At the PBEsol level, Ta₃Nb₂Rh [P4/mmm] ((001) biaxial strain, ε_∥ = +1.5%, ε_⊥ = 0) shows a density of states within about 0.2 eV of the Fermi level of 0.841 states/eV per atom, an energy relative to the unstrained cell of 10.44 meV/atom and a mean in-plane stress, positive in tension of 6.851 GPa. At the MN15-L level, cubic titanium trialuminide shows a density of states within about 0.2 eV of the Fermi level of 0.538 states/eV per atom and a mean Fermi velocity of 5.507 10⁵ m/s. At the r²SCAN level, L10 VIr [P4/mmm] shows a density of states within about 0.2 eV of the Fermi level of 1.042 states/eV per atom, a mean Fermi velocity of 4.502 10⁵ m/s, a shear modulus (Hill average) of 126.7 GPa, a Young's modulus (Hill average) of 332.8 GPa, an elastic constant C11 of 524.8 GPa and an elastic constant C12 of 141.7 GPa. At the LDA level, YCu₂Sn₂ [P4/nmm] (ε_biax = -1% in the (001) plane) shows a density of states within about 0.2 eV of the Fermi level of 0.341 states/eV per atom. According to WC, TiPdNi₄ [F4̄3m] (+1.2% strain applied along the [001] axis) has a density of states within about 0.2 eV of the Fermi level of 1.083 states/eV per atom. According to r²SCAN, Y₄CoNi₃Sn₂ [Cm] has a density of states within about 0.2 eV of the Fermi level of 0.651 states/eV per atom. According to AM05, Zr₄SnC₂Sb [P6̄m2] has a density of states within about 0.2 eV of the Fermi level of 0.489 states/eV per atom. According to PBEsol, LaN₂ [Fm3̄m] has a density of states within about 0.2 eV of the Fermi level of 1.359 states/eV per atom and a mean Fermi velocity of 3.075 10⁵ m/s. At the PBEsol+SOC level, BaMg2La [Fm-3m] shows a density of states within about 0.2 eV of the Fermi level of 1.094 states/eV per atom. According to HSE12s, CdZn [Pm-3m] has a density of states within about 0.2 eV of the Fermi level of 0.321 states/eV per atom. At the PBEsol level, Nb₂CrRh [P4/mmm] shows a density of states within about 0.2 eV of the Fermi level of 0.777 states/eV per atom and a mean Fermi velocity of 3.609 10⁵ m/s. At the PBEsol+D3(BJ) level, Al₈Pb [I4/mmm] (with the lattice vectors of Al₈Ge) shows a density of states within about 0.2 eV of the Fermi level of 0.398 states/eV per atom. At the r²SCAN level, TaTiMn [Imma] shows a density of states within about 0.2 eV of the Fermi level of 0.632 states/eV per atom. At the r2SCAN-L level, TaPt2Ni [I-4m2] shows a density of states within about 0.2 eV of the Fermi level of 0.388 states/eV per atom, a mean Fermi velocity of 4.733 10⁵ m/s and an energy relative to the Pmmn structure of 60.65 meV/atom. According to r²SCAN, MnPdNi [C2/m] (external pressure of 5 GPa) has a density of states within about 0.2 eV of the Fermi level of 0.499 states/eV per atom, a spin polarisation near the Fermi level of -44.33 % and a largest spin moment on one atom of 3.870 μB. At the TASK level, Zn₂Sn₂Se₃Te [P4mm] shows a density of states within about 0.2 eV of the Fermi level of 0.075 states/eV per atom. According to r²SCAN, TiWCu2Rh2 [Imm2] has a density of states within about 0.2 eV of the Fermi level of 0.947 states/eV per atom. At the PBEsol level, Co₂Pd₂SbAs [P4mm] shows a density of states within about 0.2 eV of the Fermi level of 0.202 states/eV per atom. At the BLYP level, Pt₂Si₃ [P3̄m1] shows a density of states within about 0.2 eV of the Fermi level of 0.485 states/eV per atom. At the r²SCAN level, Hf₂ScN [R3m] shows a density of states within about 0.2 eV of the Fermi level of 0.721 states/eV per atom and a mean Fermi velocity of 2.600 10⁵ m/s. At the HSEsol level, Lu₂SbO₂ [I4/mmm] shows a density of states within about 0.2 eV of the Fermi level of 0.099 states/eV per atom. According to HSE06, PtIrNi [P3m1] has a density of states within about 0.2 eV of the Fermi level of 0.473 states/eV per atom, a spin polarisation near the Fermi level of -33.21 % and a largest spin moment on one atom of 1.401 μB. At the PBEsol level, Fe₄Pt₃Ni [Pmmm] (with the lattice vectors of Fe₄Co₃Ni) shows a density of states within about 0.2 eV of the Fermi level of 1.374 states/eV per atom, a spin polarisation near the Fermi level of -50.72 %, a largest spin moment on one atom of 2.451 μB, a magnetocrystalline anisotropy (positive for an easy axis) of 0.176 meV/atom, a magnetocrystalline anisotropy per volume (positive for an easy axis) of 2.567 MJ/m³ and an orbital moment of the most magnetic element of 0.040 μB. At the r²SCAN level, ZrV5Cr2 [I4/mmm] shows a density of states within about 0.2 eV of the Fermi level of 1.562 states/eV per atom, an elastic constant C11 of 267.7 GPa, an elastic constant C12 of 142.5 GPa, an elastic constant C13 of 136.9 GPa, an elastic constant C33 of 260.3 GPa and an elastic constant C44 of -4.68 GPa. According to PBEsol, MoFe₂B₄ [Immm] (ε_biax = +2% in the (001) plane) has a density of states within about 0.2 eV of the Fermi level of 0.543 states/eV per atom, a spin polarisation near the Fermi level of -61.35 %, a largest spin moment on one atom of 0.712 μB, an energy relative to the unstrained cell of 12.22 meV/atom and a mean in-plane stress, positive in tension of 11.80 GPa. At the r²SCAN level, Cd₃In [Pm3̄m] (ε_biax = +0.8% in the (001) plane) shows a density of states within about 0.2 eV of the Fermi level of 0.327 states/eV per atom, a mean Fermi velocity of 14.67 10⁵ m/s and a mean in-plane stress, positive in tension of 0.522 GPa. At the r2SCAN+rVV10 level, Nb₆MoRu [Pmmm] shows a density of states within about 0.2 eV of the Fermi level of 0.647 states/eV per atom. According to HSE06, Pt₃Al [Pm3̄m] (ε_biax = +0.8% in the (110) plane) has a density of states within about 0.2 eV of the Fermi level of 0.505 states/eV per atom, a mean Fermi velocity of 5.294 10⁵ m/s, an energy relative to the unstrained cell of 2.161 meV/atom and a mean in-plane stress, positive in tension of 3.345 GPa. At the PBEsol level, ZnSb2 [P-3m1] shows a density of states within about 0.2 eV of the Fermi level of 0.423 states/eV per atom and a mean Fermi velocity of 8.794 10⁵ m/s. At the PBEsol+SOC level, Mn₂Co₃Ge [P3̄m1] shows a density of states within about 0.2 eV of the Fermi level of 0.362 states/eV per atom, a largest spin moment on one atom of 2.936 μB and a largest orbital moment on one atom, in size of 0.032 μB. At the HSEsol level, SrCuAsF [P4/nmm] shows a density of states within about 0.2 eV of the Fermi level of 0.292 states/eV per atom. According to TM, a sheet of AmOBr (+1.5% biaxial strain in its plane) (remark: doubtful) has a density of states within about 0.2 eV of the Fermi level of 1.371 states/eV per atom and a spin polarisation near the Fermi level of 100 %.